hydrogenated amorphous carbon (a-C:H) with 36% H (modelled as C96H54), one H2O molecule, at one cell's bottleneck, in a ring of 26 C atoms, centred 1.39 Å from the nearest atom of the undisturbed glass, closest contact H to H 1.83 Å, at the transition state | r2SCAN+rVV10 (remark: the glass is a bond-switching model; for the intact gas, which may also react with the glass) | rigid-host harmonic frequency ω of guest mode 7 (in descending order of frequency) 320 1/cm | rigid-host harmonic frequency ω of guest mode 8 (in descending order of frequency) 260 1/cm
amorphous Si₄O₅N₂ network, one CH4 molecule, static structure, most stable location in one simulation box, center-to-nearest-atom distance in undisturbed glass: 3.21 Å, shortest contact: H···O 2.49 Å | r2SCAN+rVV10 (remark: a learned potential made the glass) | highest harmonic eigenfrequency of the guest with the glass immobilised 3150 1/cm | 2nd largest harmonic wavenumber of the guest species with the host immobilized 3140 1/cm | 3rd highest harmonic normal-mode frequency of the gas species with the glass network fixed 3130 1/cm | rigid-host harmonic frequency ω of guest mode 4 (in descending order of frequency) 3020 1/cm | rigid-host harmonic frequency ω of guest mode 5 (in descending order of frequency) 1550 1/cm | rigid-host harmonic frequency ω of guest mode 6 (in descending order of frequency) 1540 1/cm
amorphous SiO₂ network, one NH3 molecule, static structure, most stable location in one simulation box, center-to-nearest-atom distance in undisturbed glass: 2.48 Å, shortest contact: N···Si 2.03 Å | r2SCAN+rVV10 (remark: a learned potential made the glass) | rigid-host harmonic frequency ω of guest mode 7 (in descending order of frequency) 790 1/cm | rigid-host harmonic frequency ω of guest mode 8 (in descending order of frequency) 740 1/cm | rigid-host harmonic frequency ω of guest mode 9 (in descending order of frequency) 370 1/cm | rigid-host harmonic frequency ω of guest mode 10 (in descending order of frequency) 250 1/cm | rigid-host harmonic frequency ω of guest mode 11 (in descending order of frequency) 230 1/cm | rigid-host harmonic frequency ω of guest mode 12 (in descending order of frequency) 190 1/cm
BPSG (Si₂₈B₆P₄O₇₅ model, Si:B:P = 14:3:2), one NO molecule, at one cell's bottleneck, in a ring of 7 Si, 1 B, 3 P and 11 O atoms, centred 2.27 Å from the nearest atom of the undisturbed glass, closest contact O to O 2.57 Å, at the transition state | r2SCAN+rVV10 (remark: the glass is a bond-switching model; the search can miss sites where the gas takes an electron or reacts) | highest harmonic eigenfrequency of the guest with the glass immobilised 1970 1/cm | 2nd largest harmonic wavenumber of the guest species with the host immobilized 260 1/cm | 3rd highest harmonic normal-mode frequency of the gas species with the glass network fixed 190 1/cm | rigid-host harmonic frequency ω of guest mode 4 (in descending order of frequency) 150 1/cm | rigid-host harmonic frequency ω of guest mode 5 (in descending order of frequency) 120 1/cm
organosilicate glass (SiCOH) with CH3/Si = 2/3 (Si₂₇C₁₈O₄₅H₅₄ model), one CH4 molecule, lowest-energy interstitial site of one cell, centre 2.85 Å from the nearest pristine host atom, shortest nonbonded contact H···H 2.64 Å, static configuration | r2SCAN+rVV10 (remark: the glass is a bond-switching model) | rigid-host harmonic frequency ω of guest mode 7 (in descending order of frequency) 1320 1/cm | rigid-host harmonic frequency ω of guest mode 8 (in descending order of frequency) 1310 1/cm | rigid-host harmonic frequency ω of guest mode 9 (in descending order of frequency) 1310 1/cm | rigid-host harmonic frequency ω of guest mode 10 (in descending order of frequency) 140 1/cm | rigid-host harmonic frequency ω of guest mode 11 (in descending order of frequency) 130 1/cm
carbon-doped oxide (SiCOH) with one CH3 for every three Si (amorphous Si₃₀C₁₀O₅₅H₃₀ model), one NO molecule, at the TS, bottleneck of one cell, d(center–nearest atom) = 1.8 Å in the unperturbed host, guest–host d_min = 2.44 Å for O···H | r2SCAN+rVV10 (remark: the glass is a bond-switching model; the search can miss sites where the gas takes an electron or reacts; the top is approximate, as no saddle converged) | highest harmonic eigenfrequency of the guest with the glass immobilised 1990 1/cm | 2nd largest harmonic wavenumber of the guest species with the host immobilized 130 1/cm | 3rd highest harmonic normal-mode frequency of the gas species with the glass network fixed 120 1/cm | rigid-host harmonic frequency ω of guest mode 4 (in descending order of frequency) 70 1/cm | rigid-host harmonic frequency ω of guest mode 5 (in descending order of frequency) 60 1/cm
a-SiBCN containing 8 at.% H (Si₂₈B₂₄N₅₄C₈H₁₀ cell), one CH4 molecule, at the saddle point, passing through a ring of 8 Si, 3 B and 11 N at one cell's bottleneck, centered 1.61 Å from the nearest atom of the glass before gas insertion, closest approach H to H 1.89 Å | r2SCAN+rVV10 (remark: the glass is a bond-switching model; for the intact gas, which may also react with the glass) | rigid-host harmonic frequency ω of guest mode 13 (in descending order of frequency) 360 1/cm | rigid-host harmonic frequency ω of guest mode 14 (in descending order of frequency) 260 1/cm
amorphous Si2N2O, one H2O molecule, at one cell's bottleneck, in a ring of 7 Si, 5 N and 2 O atoms, centred 1.89 Å from the nearest atom of the undisturbed glass, closest contact H to O 1.29 Å, at the transition state | r2SCAN+rVV10 (remark: a learned potential made the glass; for the intact gas, which may also react with the glass) | rigid-host harmonic frequency ω of guest mode 7 (in descending order of frequency) 620 1/cm | rigid-host harmonic frequency ω of guest mode 8 (in descending order of frequency) 490 1/cm
amorphous SiO₂ with one OH group per six Si atoms (Si₃₆O₇₅H₆ model), one CH4 molecule, at one cell's bottleneck, in a ring of 10 Si and 10 O atoms, centred 0.72 Å from the nearest atom of the undisturbed glass, closest contact H to H 1.77 Å, at the transition state | r2SCAN+rVV10 (remark: the glass is a bond-switching model) | rigid-host harmonic frequency ω of guest mode 13 (in descending order of frequency) 290 1/cm | rigid-host harmonic frequency ω of guest mode 14 (in descending order of frequency) 240 1/cm
amorphous hydrogenated silicon with 10 at.% hydrogen content (simulated as H₁₂Si₁₀₈), one H2O molecule, static structure, most stable location in one simulation box, center-to-nearest-atom distance in undisturbed glass: 2.81 Å, shortest contact: H···Si 2.52 Å | r2SCAN+rVV10 (remark: a learned potential made the glass; for the intact gas, which may also react with the glass) | rigid-host harmonic frequency ω of guest mode 7 (in descending order of frequency) 190 1/cm | rigid-host harmonic frequency ω of guest mode 8 (in descending order of frequency) 130 1/cm | rigid-host harmonic frequency ω of guest mode 9 (in descending order of frequency) 100 1/cm
low-k organosilicate glass (SiCOH) with a 1:1 CH3:Si ratio (Si₂₂C₂₂O₃₃H₆₆ supercell), one CH4 molecule, at the TS, bottleneck of one cell, d(center–nearest atom) = 1.79 Å in the unperturbed host, guest–host d_min = 2.25 Å for H···O | r2SCAN+rVV10 (remark: the glass is a bond-switching model; one of the path's saddles is unconfirmed, so the barrier may be too low; a lower path may be missing) | rigid-host harmonic frequency ω of guest mode 7 (in descending order of frequency) 1330 1/cm | rigid-host harmonic frequency ω of guest mode 8 (in descending order of frequency) 1320 1/cm | rigid-host harmonic frequency ω of guest mode 9 (in descending order of frequency) 1310 1/cm | rigid-host harmonic frequency ω of guest mode 10 (in descending order of frequency) 310 1/cm | rigid-host harmonic frequency ω of guest mode 11 (in descending order of frequency) 260 1/cm | rigid-host harmonic frequency ω of guest mode 12 (in descending order of frequency) 230 1/cm
amorphous TiO₂ network, one H2O molecule, saddle-point configuration at one amorphous cell's Ti5O5 ring bottleneck, nearest atom 1.6 Å from the center in the gas-free matrix, minimum penetrant–matrix distance H–O 1.48 Å | r2SCAN+rVV10 (remark: a learned potential made the glass; bonds of the glass change; for the intact gas, which may also react with the glass; a lower path may be missing) | rigid-host harmonic frequency ω of guest mode 7 (in descending order of frequency) 560 1/cm | rigid-host harmonic frequency ω of guest mode 8 (in descending order of frequency) 370 1/cm